Computed values

Task: estimate the r2SCAN result for Ge on the Si site (Ge_Si) (site 1 of 5) in trigonal VCo2NiSi5 in P3m1 (site fraction 1/20).
Answer: substitution energy E_sub 0.71 eV

Q: What does SevenNet-l3i5 (machine-learned potential) give for Nb substituting for Zr in YZrN2 in R-3m (1 in 7)?
A: The substitution energy E_sub is 1.65 eV.

Task: estimate the HSE06 result for Sb on the Hg site (Sb_Hg) (next to 1 Se and 3 Te) in trigonal Cd4Hg2Se3Te3 in P3m1 (site fraction 1/6) (remark: doubtful: it includes the strain energy of another functional's geometry).
Answer: substitution energy E_sub 2.10 eV

Q: What does GAM give for Cd on the In site (Cd_In) in trigonal In2Ga4As3Sb3 in P31m (site fraction 1/6) (remark: doubtful: it includes the strain energy of another functional's geometry)?
A: The substitution energy E_sub is 0.49 eV.

Q: What does r²SCAN+rVV10 give for S on the Se site (S_Se) in chalcopyrite CuBSe2 (site fraction 1/16)?
A: The substitution energy E_sub is -0.58 eV.

Q: What does GAM give for I on the Te site (I_Te) (site 2 of 2) in monoclinic Y3SnTe2 in C2/c (site fraction 1/12) (remark: doubtful: it includes the strain energy of another functional's geometry)?
A: The substitution energy E_sub is 0.82 eV.

Q: What does PBEsol give for Al substituting for As in Y2ScAs2 in P4/mbm (1 in 12)?
A: The substitution energy E_sub is 2.41 eV.

Q: What does PET-OMat-S (machine-learned potential) give for Ru substituting for Ir in D019 WIr3 in P63/mmc (1 in 18)?
A: The substitution energy E_sub is 0.05 eV.

Q: What does SOGGA give for Ga on the Mg site (Ga_Mg) in rock-salt MgSe in Fm-3m (site fraction 1/16)?
A: The substitution energy E_sub is 2.16 eV.

Task: estimate the r²SCAN+rVV10 result for Ag substituting for Pt (next to 1 Mg and 11 Pt) in MgPt8 in I4/mmm (1 in 24) (remark: doubtful: it includes the strain energy of another functional's geometry).
Answer: substitution energy E_sub 0.49 eV

Task: estimate the SevenNet-l3i5 (machine-learned potential) result for Ag on the Rh site (Ag_Rh) (9-fold site) in hexagonal Rh2Al5 in P6_3/mmc (site fraction 1/8).
Answer: substitution energy E_sub 2.84 eV

Task: estimate the r²SCAN+rVV10 result for Sb on the Te site (Sb_Te) in trigonal WMoSe3Te in P-3m1 (site fraction 1/8).
Answer: substitution energy E_sub 1.20 eV

Q: What does r2SCAN give for Ti on the Hf site (Ti_Hf) in rhombohedral Be17Hf2 in R-3m (site fraction 1/4)?
A: The substitution energy E_sub is 0.39 eV.

Q: What does mBEEF give for Cu on the Al site (Cu_Al) (next to 6 Al and 8 Ru) in tetragonal Ru2Al3 in I4/mmm (site fraction 1/15) (remark: doubtful: it includes the strain energy of another functional's geometry)?
A: The substitution energy E_sub is 2.47 eV.

Task: estimate the rVV10 result for Bi substituting for Ti in W2TiMoTe8 in Pmm2 (1 in 4).
Answer: substitution energy E_sub 3.01 eV

Q: What does PBEsol give for Pt substituting for Au in Ti2VAu in P4/mmm (1 in 8)?
A: The substitution energy E_sub is -1.01 eV.